compound, space group, system, functional, remark, result
La3Al2B3O12 (110), #230, -, r2SCAN, perhaps lowered by a distortion, surface energy 0.48 J/m²
FeB4O7, Fdd2, -, r2SCAN+U, -, formation energy -2.44 eV per atom
Rb2SiSb2, #72, -, r2SCAN+rVV10, -, density 3.81 g/cm³; energy above competing phases 50 meV/atom; cohesive energy 2.81 eV/atom
In4GaAs5, #82, -, HSE06, -, volume 27.3 Å³ per atom
MgBeAlF7, #14, -, HSE06, -, net magnetic moment 0.00 μB per atom
Sc2TaS6 (133), #162, -, r2SCAN+D4, -, work function 6.39 eV
Ir3Te6S2, #148, -, r2SCAN, -, bulk modulus 86 GPa
CsSr2Ir2Si7, Cmcm, -, r2SCAN, -, volume 21.2 Å³ per atom
Zn2SiO4 phase II, -, -, r2SCAN+rVV10, -, shear modulus 44 GPa; Young's modulus 122 GPa
Ca7PtGa16Se16S16, #3, -, r2SCANh, -, net magnetic moment 0.00 μB per atom
CaMgTe2, #166, -, "HSE06 with spin-orbit coupling where it matters, at 300 K", -, density-of-states mass of the holes in HSE06 0.59 mₑ
BeAl27C20As, Cm, interstitial H, "the study of a defect (r2SCAN, against HSE06's band edges)", -, "defect's formation energy in mid-gap, under the growth that favours it 1.12 eV"
FeNi12Ga2Sb, #139, -, r2SCAN, -, formation energy -0.19 eV per atom
RbZnSb, P63/mmc, -, r2SCAN+rVV10, -, formation energy -0.49 eV per atom
TaWCoTl, #139, -, r2SCAN, -, net magnetic moment 0.00 μB per atom
Ca4ScSn3 (101), #140, -, r2SCAN, -, surface energy 0.91 J/m²